Simulation summary

Ag1 Br2 Cl2 Cu1 (C2) / LDA (remark: not the ground state; doubtful) / energy relative to the composition-weighted average of AgBrCl and CuBrCl in their P2/m forms: 1.468 meV atom⁻¹
Ag3 Br4 Cl4 Cu1 (C2/m) / HSE06+D3(BJ) (remark: doubtful) / energy relative to the composition-weighted average of AgBrCl and CuBrCl in their P2/m forms: -35.20 meV atom⁻¹